Computed values

## Cu3Au-type InPt$_3$, neutral Pt vacancy (VPt)
r2SCAN with the RPA's correction results
V_Pt formation energy (RPA-corrected): 1.40 eV

## CuPt$_7$ (No. 225), neutral Pt vacancy (VPt)
r2SCAN with the RPA's correction results
V_Pt formation energy (RPA-corrected): 1.29 eV